Calculated properties

Pt3Te8 [R-3] by r²SCAN → volume 26.2 Å³ per atom
Li17MnTiTa17O36 [Cm] by HSEsol → density 9.62 g/cm³, energy above competing phases 13 meV/atom
quartz-type BAsO4 [P3121] by HSE06 → calculated least direct gap 6.67 eV
V3O [C2/m], (40-1) surface by PBEsol → surface energy 2.60 J/m²
ZrTiGeSi3 [Pmma] by r²SCAN → volume 15.9 Å³ per atom
TlLaS2 [R-3m] by an optimally tuned hybrid (PBE-based) → tuned share of exact exchange at short range 26.3 %, spread of the Wannier function that it's tuned on 3.59 Å²
Bi2CrV2WO14 [P-1] by r2SCAN+rVV10 → formation energy -2.05 eV per atom
Hg4GeTe5 [P21] by r2SCAN+rVV10 → formation energy -0.07 eV per atom